[DFT-r2SCAN] V_O near the interface of orthorhombic HfO₂ with its (100) face on amorphous SiO₂, 5.0 Å into the amorphous SiO2 from interface 1, total charge 0, reaction: Si-Si + H2O → Si-OH + H-Si (remark: one path at one site in one model; may include a change elsewhere in the stack; the products have a lower arrangement; not checked against measurements): energy of the reaction-path end point relative to the neutral site and H₂O at infinite separation = -1.62 eV